First-principles data

We ran r²SCAN+U+rVV10 on Cs3WBr8 (Cmc21, No. 36) and found that its magnetization M is 0.08 μB per atom. We ran r2SCAN on NbRh2Cu (P4/mmm, No. 123) and found that its V_zz(Cu) is -2.79 ×10²¹ V/m², its EFG asymmetry parameter η at the Cu site is 0.00, its magnitude of the Cu quadrupole coupling constant is 14.8 MHz and its highest zero-field quadrupole resonance frequency of the Cu nuclei is 7.42 MHz. We ran r²SCAN+rVV10 on RbEuPS4 (P21/m, No. 11) and found that its mean Bader charge on rubidium atoms is 0.84 e, its mean Bader charge on europium atoms is 1.52 e, its mean Bader charge on phosphorus atoms is 1.58 e and its mean Bader charge on sulfur atoms is -0.99 e. We ran r²SCAN+rVV10 on NpTe2 (P4/nmm, No. 129) and found that its tellurium 5p band centre (filled states only, Fermi level at zero) is -3.31 eV.